Formula	Symmetry	Method	Elastic shear modulus [GPa]	Elastic modulus [GPa]
YTe2S	Cmcm, #63	r2SCAN+D4	26	65
PdSi7O16	C2	r²SCAN	32	75
Ga15RuGe4Sb8Te4	Cm, #8	r2SCAN+rVV10	31	78
Ti3GeO8	P2/m	r²SCAN	126	321